First-principles data

Q: What does r²SCAN on HSE06 geometries give for a gallium–zinc defect pair (Ga_Al–Zn_Al) in AlN (charge +1, spin 1, about Cs symmetry, nucleus: N with 3 Al at 1.87 to 1.91 Å and 1 Zn at 1.93 Å, 3.27 Å from the atom with the most spin, mean of 2 alike)?
A: The CQ(¹⁴N) is 1.55 MHz and the spin-up minus spin-down electron count in the atom's Voronoi cell is 0.167 electrons.

Task: estimate the r²SCAN on HSE06 geometries result for a silicon–vacancy defect pair (Si_B–V_B) in BN (F-43m, cubic) (charge 0, spin 1, about Cs symmetry, nucleus: N with 3 B at 1.52 to 1.53 Å, with the most spin).
Answer: CQ(¹⁴N) 2.49 MHz and spin-up minus spin-down electron count in the atom's Voronoi cell 0.662 electrons

Task: estimate the r²SCAN on HSE06 geometries result for a fluorine–zinc defect pair (F_N–Zn_Ga) in GaN (charge 0, spin 1/2, about C1 symmetry, nucleus: N with 4 Ga at 1.94 to 1.96 Å, 1.96 Å from the atom with the most spin, the lower in isotropic coupling's size of 2 such) (remark: this charge is never the stable one).
Answer: CQ(¹⁴N) -0.20 MHz and spin-up minus spin-down electron count in the atom's Voronoi cell 0.060 electrons